beta-Ga2O3 in C2/m, Re on Ga's site, on the Ga site with 6 O neighbours at a mean 2.00 Å, net spin 1 μB at charge +3 and 2 μB at charge +2
functional: DD-r2SCAN
remark: such values missed their lab check
relaxation energy (charge +3, from the geometry of charge +2): 1.04 eV
Huang Rhys factor (charge +3, from the geometry of charge +2): 25
effective phonon energy (charge +3, along the +3/+2 configuration coordinate): 36 meV
relaxation energy (charge +2, from the geometry of charge +3): 1.10 eV
Huang Rhys factor (charge +2, from the geometry of charge +3): 26
effective phonon energy (charge +2, along the +3/+2 configuration coordinate): 36 meV

zinc-blende Si0.5Ge0.5 in #216, silver replacing silicon, chemically ordered alloy, total spin moment of 2 μ_B in the +1 charge state and 1 μ_B in the 0 charge state
functional: DD-r2SCAN
remark: the spin is unsure; such values missed their lab check
relaxation energy (charge +1, from the geometry of charge 0): 0.04 eV
Huang Rhys factor (charge +1, from the geometry of charge 0): 2.5
effective phonon energy (charge +1, along the +1/0 configuration coordinate): 15 meV
relaxation energy (charge 0, from the geometry of charge +1): 0.04 eV
Huang Rhys factor (charge 0, from the geometry of charge +1): 2.6
effective phonon energy (charge 0, along the +1/0 configuration coordinate): 14 meV

silicon, germanium-gold pair (Ge_Si–Au_Si), net magnetization 3 μB (q = 0), 2 μB (q = -1), metastable geometry for q = -1
functional: DD-r2SCAN
remark: the spin is unsure; the pair isn't bound at some charges; such values missed their lab check
relaxation energy (charge 0, from the geometry of charge -1): 0.15 eV
Huang Rhys factor (charge 0, from the geometry of charge -1): 10
effective phonon energy (charge 0, along the 0/-1 configuration coordinate): 15 meV
relaxation energy (charge -1, from the geometry of charge 0): 0.14 eV
Huang Rhys factor (charge -1, from the geometry of charge 0): 9.7
effective phonon energy (charge -1, along the 0/-1 configuration coordinate): 15 meV

β-silicon nitride, titanium-magnesium pair (Ti_Si–Mg_Si), N↑ − N↓ equivalent to 0 μB at q = -2 and 1 μB at q = -3
functional: HISS
remark: the pair isn't bound at some charges; such values missed their lab check
relaxation energy (charge -2, from the geometry of charge -3): 0.82 eV
Huang Rhys factor (charge -2, from the geometry of charge -3): 9.6
effective phonon energy (charge -2, along the -2/-3 configuration coordinate): 77 meV
relaxation energy (charge -3, from the geometry of charge -2): 0.81 eV
Huang Rhys factor (charge -3, from the geometry of charge -2): 9.9
effective phonon energy (charge -3, along the -2/-3 configuration coordinate): 73 meV

aluminum nitride, hydrogen-zinc pair (H_i–Zn_Al), N↑ − N↓ equivalent to 1 μB at q = +1 and 0 μB at q = 0
functional: DD-r2SCAN
remark: such values missed their lab check
relaxation energy (charge +1, from the geometry of charge 0): 0.56 eV
Huang Rhys factor (charge +1, from the geometry of charge 0): 11
effective phonon energy (charge +1, along the +1/0 configuration coordinate): 39 meV
relaxation energy (charge 0, from the geometry of charge +1): 0.76 eV
Huang Rhys factor (charge 0, from the geometry of charge +1): 13
effective phonon energy (charge 0, along the +1/0 configuration coordinate): 48 meV

cubic yttria in #206, nickel replacing yttrium, Y sublattice position coordinated by 6 O atoms, mean separation 2.28 Å, total spin magnetization 1 μB (charge state -2), 0 μB (charge state -3), metastable state of the -2 defect
functional: r²SCAN
remark: it has rearranged away from the named sites; such values missed their lab check
relaxation energy (charge -2, from the geometry of charge -3): 1.10 eV
Huang Rhys factor (charge -2, from the geometry of charge -3): 43
effective phonon energy (charge -2, along the -2/-3 configuration coordinate): 21 meV
relaxation energy (charge -3, from the geometry of charge -2): 1.21 eV
Huang Rhys factor (charge -3, from the geometry of charge -2): 37
effective phonon energy (charge -3, along the -2/-3 configuration coordinate): 28 meV

alpha-Al2O3 in R-3c, N on O's site next to a vacancy of O, net spin 1 μB at charge +2 and 0 μB at charge +1, in a metastable form at charge +1
functional: HISS
remark: such values missed their lab check
relaxation energy (charge +2, from the geometry of charge +1): 1.66 eV
Huang Rhys factor (charge +2, from the geometry of charge +1): 25
effective phonon energy (charge +2, along the +2/+1 configuration coordinate): 59 meV
relaxation energy (charge +1, from the geometry of charge +2): 1.70 eV
Huang Rhys factor (charge +1, from the geometry of charge +2): 24
effective phonon energy (charge +1, along the +2/+1 configuration coordinate): 64 meV

hafnia in #29, nitrogen replacing oxygen, O site, CN = 3 (Hf), d_avg = 2.10 Å, M = 0 μB (q = +1), 1 μB (q = 0)
functional: r²SCAN
remark: a lower electronic state was found; such values missed their lab check
relaxation energy (charge +1, from the geometry of charge 0): 1.48 eV
relaxation energy (charge 0, from the geometry of charge +1): 4.05 eV

α-quartz silicon dioxide, hydrogen-vacancy pair (H_i–V_Si), N↑ − N↓ equivalent to 0 μB at q = -1 and 1 μB at q = -2
functional: DD-r2SCAN
remark: a lower electronic state was found; one charge is never the lowest (negative U); such values missed their lab check
relaxation energy (charge -1, from the geometry of charge -2): 3.94 eV
relaxation energy (charge -2, from the geometry of charge -1): 5.45 eV

anatase (titania), nitrogen replacing oxygen, N↑ − N↓ equivalent to 0 μB at q = +5 and 1 μB at q = +4
functional: r²SCAN
remark: it has rearranged away from the named sites; one charge is never the lowest (negative U); from an extrapolated curve; such values missed their lab check
relaxation energy (charge +4, from the geometry of charge +5): 1.23 eV
Huang Rhys factor (charge +4, from the geometry of charge +5): 24

4H-SiC in P63mc, N on C's site next to interstitial N, on the hexagonal site of C, net spin 1 μB at charge +1 and 0 μB at charge 0, in a metastable form at charge +1
functional: HSE06
remark: such values missed their lab check
relaxation energy (charge +1, from the geometry of charge 0): 0.50 eV
Huang Rhys factor (charge +1, from the geometry of charge 0): 7.2
effective phonon energy (charge +1, along the +1/0 configuration coordinate): 63 meV
relaxation energy (charge 0, from the geometry of charge +1): 0.56 eV
Huang Rhys factor (charge 0, from the geometry of charge +1): 7.7
effective phonon energy (charge 0, along the +1/0 configuration coordinate): 68 meV

tetragonal SrTiO3 in I4/mcm, Tc on Ti's site, net spin 0 μB at charge +3 and 1 μB at charge +2
functional: HSE06
remark: depends on the cell's size; may include a distortion of the host itself; such values missed their lab check
relaxation energy (charge +3, from the geometry of charge +2): 0.90 eV
Huang Rhys factor (charge +3, from the geometry of charge +2): 20
effective phonon energy (charge +3, along the +3/+2 configuration coordinate): 35 meV
relaxation energy (charge +2, from the geometry of charge +3): 0.90 eV
Huang Rhys factor (charge +2, from the geometry of charge +3): 20
effective phonon energy (charge +2, along the +3/+2 configuration coordinate): 35 meV

cubic diamond (carbon), oxygen-beryllium pair (O_C–Be_C), N↑ − N↓ equivalent to 1 μB at q = +1 and 0 μB at q = 0
functional: DD-r2SCAN
remark: such values missed their lab check
relaxation energy (charge +1, from the geometry of charge 0): 0.30 eV
Huang Rhys factor (charge +1, from the geometry of charge 0): 2.8
effective phonon energy (charge +1, along the +1/0 configuration coordinate): 104 meV
relaxation energy (charge 0, from the geometry of charge +1): 0.36 eV
Huang Rhys factor (charge 0, from the geometry of charge +1): 2.9
effective phonon energy (charge 0, along the +1/0 configuration coordinate): 123 meV

zinc-blende GaAs in F-43m, O on As's site, net spin 1 μB at charge 0 and 0 μB at charge -1
functional: HISS
remark: one charge is never the lowest (negative U); such values missed their lab check
relaxation energy (charge -1, from the geometry of charge 0): 0.59 eV

HfSiO4 in I41/amd, Bi on Hf's site, net spin 0 μB at charge +1 and 1 μB at charge 0
functional: HSE06
remark: such values missed their lab check
relaxation energy (charge +1, from the geometry of charge 0): 1.00 eV
Huang Rhys factor (charge +1, from the geometry of charge 0): 16
effective phonon energy (charge +1, along the +1/0 configuration coordinate): 53 meV
relaxation energy (charge 0, from the geometry of charge +1): 1.11 eV
Huang Rhys factor (charge 0, from the geometry of charge +1): 18
effective phonon energy (charge 0, along the +1/0 configuration coordinate): 53 meV